KNaSnS₃ (space group Cmcm) / r2SCAN+rVV10 shifted to the HSE06 gap / calculated offset of the absorption onset above the band gap 0.31 eV / direct optical absorption onset E_onset at 10 μm⁻¹ 4.11 eV / direct absorption coefficient at 589 nm 0.057 per μm / photovoltaic efficiency limit of a 0.5 μm film from direct optical transitions 14.5 %
MgTa₂Rh₃Sb₃ (space group Cc) / r2SCAN shifted to the HSE06 gap / calculated offset of the absorption onset above the band gap 0.45 eV / direct optical absorption onset E_onset at 10 μm⁻¹ 2.26 eV / direct absorption coefficient at 589 nm 3.1 per μm / photovoltaic efficiency limit of a 0.5 μm film from direct optical transitions 18.4 %
CuCrF₆ (space group R-3) / r2SCAN+U shifted to the HSE06 gap / calculated offset of the absorption onset above the band gap 0.02 eV / direct optical absorption onset E_onset at 10 μm⁻¹ 1.78 eV / direct absorption coefficient at 589 nm 71 per μm / photovoltaic efficiency limit of a 0.5 μm film from direct optical transitions 24.8 %
LiBaNpO5 (space group C2/c) / r2SCAN shifted to the HSE06 gap+SOC / calculated offset of the absorption onset above the band gap 0.15 eV / direct optical absorption onset E_onset at 10 μm⁻¹ 4.06 eV / direct absorption coefficient at 589 nm 0.00 per μm / photovoltaic efficiency limit of a 0.5 μm film from direct optical transitions 5.8 %
K₂PdTeS (space group Imm2) / r2SCAN+rVV10 shifted to the HSE06 gap / calculated offset of the absorption onset above the band gap 0.86 eV / direct optical absorption onset E_onset at 10 μm⁻¹ 2.53 eV / direct absorption coefficient at 589 nm 0.00 per μm / photovoltaic efficiency limit of a 0.5 μm film from direct optical transitions 8.5 %
AgCrHfS₄ (space group P2/m) / r2SCAN shifted to the HSE06 gap / calculated offset of the absorption onset above the band gap 0.10 eV / direct optical absorption onset E_onset at 10 μm⁻¹ 2.27 eV / direct absorption coefficient at 589 nm 6.0 per μm / photovoltaic efficiency limit of a 0.5 μm film from direct optical transitions 26.0 %
Ag4TiTe4 (space group I-42m) / r2SCAN+rVV10 shifted to the HSE06 gap / calculated offset of the absorption onset above the band gap 0.39 eV / direct optical absorption onset E_onset at 10 μm⁻¹ 2.07 eV / direct absorption coefficient at 589 nm 12 per μm / photovoltaic efficiency limit of a 0.5 μm film from direct optical transitions 19.1 %
K₅Tl₃O (space group Cmcm) / r2SCAN shifted to the HSE06 gap+SOC / calculated offset of the absorption onset above the band gap 0.26 eV / direct optical absorption onset E_onset at 10 μm⁻¹ 0.87 eV / direct absorption coefficient at 589 nm 54 per μm / photovoltaic efficiency limit of a 0.5 μm film from direct optical transitions 8.5 %
Ta2Pd3Se8 (space group Pbam) / r2SCAN shifted to the HSE06 gap / calculated offset of the absorption onset above the band gap 0.07 eV / direct optical absorption onset E_onset at 10 μm⁻¹ 1.58 eV / direct absorption coefficient at 589 nm 38 per μm / photovoltaic efficiency limit of a 0.5 μm film from direct optical transitions 30.5 %
Cs₂Pd₄U₆S₁₇ (space group P4/mnc) / r2SCAN shifted to the HSE06 gap / calculated offset of the absorption onset above the band gap 0.08 eV / direct optical absorption onset E_onset at 10 μm⁻¹ 2.05 eV / direct absorption coefficient at 589 nm 18 per μm / photovoltaic efficiency limit of a 0.5 μm film from direct optical transitions 26.3 %
AgAuS2 (space group P21/c) / r2SCAN shifted to the HSE06 gap / calculated offset of the absorption onset above the band gap 0.54 eV / direct optical absorption onset E_onset at 10 μm⁻¹ 1.79 eV / photovoltaic efficiency limit of a 0.5 μm film from direct optical transitions 16.8 %
In₂GaI₈ (space group C2/m) / r2SCAN+rVV10 shifted to the HSE06 gap / calculated offset of the absorption onset above the band gap 0.15 eV / direct optical absorption onset E_onset at 10 μm⁻¹ 0.77 eV / direct absorption coefficient at 589 nm 9.5 per μm / photovoltaic efficiency limit of a 0.5 μm film from direct optical transitions 8.3 %
ordered ZnTe₀.₂Se₀.₈ (space group R3m) / r2SCAN shifted to the HSE06 gap / calculated offset of the absorption onset above the band gap 0.76 eV / direct optical absorption onset E_onset at 10 μm⁻¹ 3.55 eV / direct absorption coefficient at 589 nm 0.52 per μm / photovoltaic efficiency limit of a 0.5 μm film from direct optical transitions 17.4 %
CaYCuTe3 (space group P21/m) / r2SCAN+rVV10 shifted to the HSE06 gap / calculated offset of the absorption onset above the band gap 0.92 eV / direct optical absorption onset E_onset at 10 μm⁻¹ 2.68 eV / direct absorption coefficient at 589 nm 1.4 per μm / photovoltaic efficiency limit of a 0.5 μm film from direct optical transitions 14.4 %
AgCuTiS₃ (space group P2₁/m) / r2SCAN shifted to the HSE06 gap / calculated offset of the absorption onset above the band gap 0.20 eV / direct optical absorption onset E_onset at 10 μm⁻¹ 1.80 eV / direct absorption coefficient at 589 nm 25 per μm / photovoltaic efficiency limit of a 0.5 μm film from direct optical transitions 26.4 %
LaSeCl (space group Pnma) / r2SCAN+rVV10 shifted to the HSE06 gap / calculated offset of the absorption onset above the band gap 0.81 eV / direct optical absorption onset E_onset at 10 μm⁻¹ 3.45 eV / direct absorption coefficient at 589 nm 0.00 per μm / photovoltaic efficiency limit of a 0.5 μm film from direct optical transitions 6.3 %
YSc₅N₆ (space group C2/m) / r2SCAN shifted to the HSE06 gap / calculated offset of the absorption onset above the band gap 0.90 eV / direct optical absorption onset E_onset at 10 μm⁻¹ 1.98 eV / direct absorption coefficient at 589 nm 15 per μm / photovoltaic efficiency limit of a 0.5 μm film from direct optical transitions 10.6 %
GdBi₂O₄I (space group P4/mmm) / r2SCAN shifted to the HSE06 gap / calculated offset of the absorption onset above the band gap 0.51 eV / direct optical absorption onset E_onset at 10 μm⁻¹ 3.51 eV / direct absorption coefficient at 589 nm 0.00 per μm / photovoltaic efficiency limit of a 0.5 μm film from direct optical transitions 7.5 %
MgMnScS₄ (space group C2/c) / r2SCAN shifted to the HSE06 gap / calculated offset of the absorption onset above the band gap 0.09 eV / direct optical absorption onset E_onset at 10 μm⁻¹ 1.52 eV / direct absorption coefficient at 589 nm 3.5 per μm / photovoltaic efficiency limit of a 0.5 μm film from direct optical transitions 30.2 %
KNa₃U₂Se₆ (space group C2/m) / r2SCAN+rVV10 shifted to the HSE06 gap / calculated offset of the absorption onset above the band gap 0.03 eV / direct optical absorption onset E_onset at 10 μm⁻¹ 2.91 eV / direct absorption coefficient at 589 nm 0.00 per μm / photovoltaic efficiency limit of a 0.5 μm film from direct optical transitions 11.0 %
Li₃Er₃SnS₈ (space group R-3m) / r2SCAN shifted to the HSE06 gap (remark: 4f levels left out) / calculated offset of the absorption onset above the band gap 0.15 eV / direct optical absorption onset E_onset at 10 μm⁻¹ 3.48 eV / direct absorption coefficient at 589 nm 1.4 per μm / photovoltaic efficiency limit of a 0.5 μm film from direct optical transitions 20.4 %
potassium hexaiodotechnetate (K₂TcI₆) (space group P2₁/c) / r2SCAN+rVV10 shifted to the HSE06 gap / calculated offset of the absorption onset above the band gap 0.04 eV / direct optical absorption onset E_onset at 10 μm⁻¹ 2.29 eV / direct absorption coefficient at 589 nm 2.2 per μm / photovoltaic efficiency limit of a 0.5 μm film from direct optical transitions 20.9 %
Mg₅Ti₁₃O₃₀ (space group Cm) / r2SCAN+U shifted to the HSE06 gap / calculated offset of the absorption onset above the band gap 0.11 eV / direct optical absorption onset E_onset at 10 μm⁻¹ 1.14 eV / direct absorption coefficient at 589 nm 3.1 per μm / photovoltaic efficiency limit of a 0.5 μm film from direct optical transitions 24.6 %
LiBa₄Pu₃O₁₂ (space group C2/m) / r2SCAN shifted to the HSE06 gap / calculated offset of the absorption onset above the band gap 0.42 eV / direct optical absorption onset E_onset at 10 μm⁻¹ 3.26 eV / direct absorption coefficient at 589 nm 0.00 per μm / photovoltaic efficiency limit of a 0.5 μm film from direct optical transitions 4.4 %